Crystal  Case  Method  Remark  Result
gaseous MoCl3(NCMe)2  name: bis(acetonitrile)trichloromolybdenum  ωB97M-V//ωB97X-D3(BJ)  not checked against measurements  first vertical ionization energy 6.67 eV; adiabatic ionisation energy 6.12 eV; VEA 0.71 eV; adiabatic electron affinity EA_ad (anion fragments into a weakly bound complex) 1.79 eV; anion vertical detachment energy (anion consists of loosely bound fragments) 3.08 eV
gaseous WOI2  name: diiodooxotungsten  CCSD(T)//ωB97X-D3(BJ)  not checked against measurements  first vertical ionization energy 8.13 eV; adiabatic ionisation energy 8.14 eV; EA_ad 2.16 eV